{"formula": "rock-salt NbC(001)", "sg": "Fm-3m, no. 225", "case": "thickness t = 9.0 Å", "experiment": "NbC (Fm-3m): mean surface energy = 2.35 J/m²", "xc": "PBE", "specific surface energy [J/m^2]": 1.42}
{"formula": "Al2CuNi(110)", "sg": "P4/mmm, no. 123", "case": "thickness t = 6.2 Å", "xc": "PBE", "remark": "doubtful: it includes the strain energy of another functional's geometry", "specific surface energy [J/m^2]": 1.24}
{"formula": "Mn2SiGe(100)", "sg": "P2_1, no. 4", "case": "thickness t = 4.6 Å", "xc": "PBE", "specific surface energy [J/m^2]": 1.45}
{"formula": "delta′-NbN", "sg": "P63/mmc", "case": "(10-10) surface, 10.3 Å film", "xc": "LDA", "remark": "doubtful: it includes the strain energy of another functional's geometry", "specific surface energy [J/m^2]": 2.79}
{"formula": "HfC", "sg": "P63/mmc", "case": "(0001) surface, 7.0 Å film", "experiment": "HfC (phase not stated): mean surface energy = 2.13 J/m² (1723 K, multiphase equilibrium)", "xc": "PBEsol", "remark": "doubtful: it includes the strain energy of another functional's geometry", "specific surface energy [J/m^2]": 1.92}
{"formula": "GaIn4P5(11-20)", "sg": "R3m, no. 160", "case": "thickness t = 8.3 Å", "xc": "SevenNet-0+D3(BJ) (machine-learned potential)", "specific surface energy [J/m^2]": 0.75}
{"formula": "pyrite IrTe2(001)", "case": "thickness t = 13.1 Å", "xc": "PET-MAD-S 1.6 (machine-learned potential)", "specific surface energy [J/m^2]": 0.32}
{"formula": "anatase TiO2(100)", "case": "thickness t = 3.8 Å", "experiment": "TiO2 (anatase, I41/amd): mean surface energy = 0.7 J/m²", "xc": "PBEsol", "specific surface energy [J/m^2]": 0.58}
{"formula": "corundum V2O3", "sg": "R-3c", "case": "(0001) surface, 9.5 Å film", "xc": "PBEsol", "specific surface energy [J/m^2]": 1.89}
{"formula": "BiTl(110)", "sg": "F-43m, no. 216", "case": "thickness t = 4.8 Å", "xc": "r2SCAN+SOC", "remark": "doubtful: it includes the strain energy of another functional's geometry", "specific surface energy [J/m^2]": 0.22}
{"formula": "CuAu-type PtNi(101)", "case": "thickness t = 8.7 Å", "xc": "r²SCAN", "remark": "doubtful: it includes the strain energy of another functional's geometry", "specific surface energy [J/m^2]": 1.77}
{"formula": "C40 NbSi2", "sg": "P6422", "case": "(0001) surface, 11.0 Å film", "xc": "r²SCAN", "specific surface energy [J/m^2]": 2.42}
{"formula": "BiSb3Se2Te4(010)", "sg": "Cm, no. 8", "case": "thickness t = 8.4 Å", "xc": "PBE", "specific surface energy [J/m^2]": 0.20}
{"formula": "Zr3Si2(100)", "sg": "P4/mbm, no. 127", "case": "thickness t = 7.1 Å", "xc": "PBE", "specific surface energy [J/m^2]": 2.22}
{"formula": "SnSiO4(100)", "sg": "Pmn2_1, no. 31", "case": "thickness t = 8.9 Å", "xc": "PBEsol+D3(BJ)", "remark": "doubtful: it includes the strain energy of another functional's geometry", "specific surface energy [J/m^2]": 1.81}
{"formula": "CsRb", "sg": "P4/mmm", "case": "(100) surface, 10.4 Å film", "xc": "PBE", "specific surface energy [J/m^2]": 0.08}
{"formula": "V2B3(001)", "sg": "Cmcm, no. 63", "case": "thickness t = 8.9 Å", "xc": "PBE", "specific surface energy [J/m^2]": 3.64}
{"formula": "CuAl2(001)", "sg": "P2/m, no. 10", "case": "thickness t = 6.5 Å", "xc": "MACE-MPA-0 (machine-learned potential)", "specific surface energy [J/m^2]": 0.90}
{"formula": "Y2C electride(11-20)", "case": "thickness t = 7.2 Å", "xc": "PBE", "specific surface energy [J/m^2]": 1.23}
{"formula": "AlInCO(11-20)", "sg": "P3m1, no. 156", "case": "thickness t = 3.4 Å", "xc": "PBEsol", "specific surface energy [J/m^2]": 1.07}
{"formula": "TaMo", "sg": "Cmmm", "case": "(100) surface, 9.6 Å film", "xc": "PBE", "remark": "doubtful: it includes the strain energy of another functional's geometry", "specific surface energy [J/m^2]": 3.27}
{"formula": "hcp K", "sg": "P63/mmc", "case": "(0001) surface, 15.6 Å film", "experiment": "K (bcc, Im-3m): mean surface energy = 0.149 J/m²", "xc": "AM05", "remark": "doubtful: it includes the strain energy of another functional's geometry", "specific surface energy [J/m^2]": 0.11}
{"formula": "CuAu2Pt3(100)", "sg": "C2/m, no. 12", "case": "thickness t = 12.7 Å", "xc": "PBEsol", "specific surface energy [J/m^2]": 1.88}
{"formula": "MnS2", "sg": "Fd-3m", "case": "(001) surface, 7.0 Å film", "xc": "PET-OMat-S (machine-learned potential)", "specific surface energy [J/m^2]": 0.45}